At the PBE level, neutral V(Ga) in hexagonal gallium nitride (supercell of 36 atoms) shows a net spin moment of the cell of 3 μB and a largest spin moment on one atom of 0.238 μB.

At the PBE level, Zn(In) (next to 1 Ga and 3 Se) in In₂Ga₂SSe₃ in P3m1, trigonal (on 1 of 8 sublattice sites) (remark: doubtful) shows a net spin moment of the cell of 0.000 μB and a largest spin moment on one atom of 0.000 μB.